Simulation summary

formula	symmetry	theory	result
Sn2S	P63/mmc	LDA	volume 22.9 Å³ per atom
rhombohedral Sr3VBiO8	No. 160	AM05	electron effective mass 0.29 electron masses